hydroxylated α-cristobalite SiO<sub>2</sub>(101) (4.9 OH/nm², single silanols), etch step (*NH)2(*O)SiF + H2O(g) → (*NH)2SiF(OH) + *OH (H2O breaking the Si-O back bond; NH in place of two of the site's O neighbours), computational cell spanning 1.63 nm² in the surface plane
functional: HSE06-D3(BJ)//r2SCAN+rVV10
calculated gap between the highest occupied and lowest unoccupied levels of the thin slab before reaction, including surface states: 6.77 eV
vacuum-aligned HOMO level of the starting slab: -8.09 eV
lowest unoccupied orbital energy of the initial slab on the absolute vacuum scale: -1.32 eV
calculated transition-state bandgap of the thin slab with surface states: 6.18 eV
calculated energy gap E<sub>g</sub> of the thin slab with its surface states after reaction, before product desorption: 6.52 eV

silicon (110) passivated with hydrogen except at the sites involved, reaction AsH2* + H* → AsH* + H2(g) (elimination from an adsorbed fragment; the group's H leaves with the other site's H) at two bonded surface atoms (Si-AsH2 and Si-H), calculated in a cell of 1.25 square nanometers
functional: HSE06-D3(BJ)//r2SCAN+rVV10
remark: its k-points omit Γ, so the gap may be too wide
calculated gap between the highest occupied and lowest unoccupied levels of the unreacted thin slab (surface states included): 2.49 eV
vacuum-referenced highest occupied level of the unreacted slab: -5.52 eV
position of the initial slab's lowest empty electronic state relative to E<sub>vac</sub>: -3.04 eV
calculated transition-state bandgap of the thin slab with surface states included: 1.52 eV